compound & space group & case & method & result \\
\hline
Gd$_3$Cu$_3$Sb$_4$ & No. 220 & - & r²SCAN & formation energy per atom -0.82 eV/atom \\
KBePO4 & Pna21 & - & DD-r2SCANH & theoretical energy band gap 9.80 eV \\
SrPd$_2$Al & No. 59 & - & r²SCAN & crystallographic density D$_x$ 6.16 g/cm^3; energy above the convex hull of competing phases 9 meV/atom; cohesive energy E$_c$ 4.18 eV/atom; electronic density of states at the Fermi level N(E$_F$) 0.32 per eV per atom \\
CaSnCl$_4$ & No. 12 & - & HSE06+D3 & theoretical energy band gap 3.76 eV \\
stannite Ag₂ZnGeS₄ & - & - & r²SCAN & E$_{form}$ of the lowest-energy stoichiometric antisite pair 0.42 eV \\
Li$_2$MgSiSe$_4$ & No. 31 & - & r2SCAN+rVV10 & shear modulus G 15 GPa; Young modulus 40 GPa \\
Ho$_3$ScO$_6$ & No. 148 & - & r2SCAN (on a learned potential's structures, which DFT didn't relax again where its forces were small, with any size correction from that potential's own relaxations) & interstitial Cu migration barrier along the lowest-energy path 1.053 eV \\
Ba3Fe2WO9 & P63mc & (10-10) surface & r²SCAN & H adsorption energy at an anion site -0.37 eV \\